First-principles data

* CdIn₂GeN₄ in Pmn2₁, carriers: holes: HSE06 with spin-orbit coupling where it matters, averaged at 300 K, over all directions mean hole mass in HSE06 1.24 mₑ
* Zn₂SiO₄ in I4̄2d: HSE06 with spin-orbit coupling where it matters, averaged at 300 K, over all directions mean hole mass in HSE06 5.30 mₑ
* Zn₂NCl in Pna2₁: HSE06 with spin-orbit coupling where it matters, averaged at 300 K, over all directions mean hole mass in HSE06 1.93 mₑ
* zinc blende ZnO: HSE06 with spin-orbit coupling where it matters, averaged at 300 K, over all directions mean hole mass in HSE06 1.58 mₑ [measured: ZnO (wurtzite, P63mc): hole mass = 0.59 m_e]
* Ca₄N₂S in Cmcm: HSE06 with spin-orbit coupling where it matters, averaged at 300 K, over all directions mean hole mass in HSE06 1.33 mₑ